Simulation summary

otherwise H-passivated (110) surface of Si, band of the Ge-H stretch of GeH bonded to Ge and two Si (one mode per cell) at the reacting site after the step SiH4(g) → SiH3* + H* (at two bonded surface atoms (bare Ge and bare Ge)), A_cell = 1.3 nm² | r2SCAN+rVV10 (remark: the product may have lower forms) | harmonic wavenumber 2060 cm-1 | anharmonic wavenumber (Morse estimate) 1979 cm-1 | harmonic wavenumber with D in place of H 1466 cm-1